First-principles data

KH₂S₄ in P1, #1
functional: r²SCAN + spin-orbit coupling
band gap E_g including spin-orbit coupling (r2SCAN): 1.89 eV

Ca₂Ni₄SbAs₃ in P4̄m2, #115
functional: r2SCAN meta-GGA
elastic constant C11: 141 GPa
elastic constant C12: 78.0 GPa
elastic constant C13: 86.7 GPa
elastic constant C33: 160 GPa
elastic constant C44: 37.5 GPa
elastic constant C66: 36.2 GPa

Hf₃CoRhCuAl₃ in P6̄, #174
functional: r2SCAN meta-GGA
Co spin moment magnitude (with SOC): 0.92 μB
net spin magnetic moment including spin–orbit interaction: 0.46 μB per formula unit

Tl₂Pb₂IrO₆ in P1̄, #2
functional: r2SCAN meta-GGA
V/N: 18.2 Å3/atom

Zr₅NbMn₆ in Immm, #71
functional: r2SCAN meta-GGA
bare plasma frequency ω_pl: 3.15 eV
rms electron group velocity at E_F: 2.90 ×10⁵ m/s
ρ_0 × λ: 16.3 ×10⁻¹⁶ Ω m²
minimum plasma frequency: 2.54 eV
maximum plasma frequency: 3.65 eV
resistivity × MFP along the best axis: 12.4 ×10⁻¹⁶ Ω m²

Ni3B in I-4
functional: r2SCAN meta-GGA
Ni 3d contribution to N(E_F) in states per eV per Ni atom: 0.74
B 2p contribution to N(E_F) in states per eV per B atom: 0.21

Cs2LiNbTe4 in Fddd
functional: r²SCAN+rVV10
mean Bader effective charge Q_B of Cs: 0.80 e
mean Bader effective charge Q_B of Li: 0.87 e
mean Bader effective charge Q_B of Nb: 1.34 e
mean Bader effective charge Q_B of Te: -0.95 e

ScFeSi in I4/mmm, #139
functional: r2SCAN meta-GGA
shortest Fe–Si bond length: 2.45 Å
shortest Sc–Si bond length: 2.74 Å

Mo₃IrB₃ in Cmcm, #63
functional: r2SCAN meta-GGA
B–B nearest-neighbor distance: 1.83 Å
shortest Ir–B bond length: 2.18 Å
shortest Mo–B bond length: 2.30 Å

Ba4TiAs4 in P42/nmc
functional: r²SCAN+rVV10
E_above_hull: 23 meV/atom
atomization energy per atom: 4.23 eV per atom
density ρ: 4.89 g/cm3

ordered Mg₀.₂Zn₀.₈Ga in C2/m, #12
functional: r2SCAN meta-GGA
average QTAIM atomic volume of Mg: 8.9 Å3
average QTAIM atomic volume of Zn: 17.5 Å3
average QTAIM atomic volume of Ga: 19.8 Å3

V2MoGe6 in C222
functional: r2SCAN meta-GGA
rigidity modulus: 117 GPa
modulus of elasticity: 277 GPa
transverse contraction ratio: 0.18
density ρ: 7.94 g/cm3
bulk modulus (K): 145 GPa
universal anisotropy index (5G_V/G_R + K_V/K_R − 6): 0.04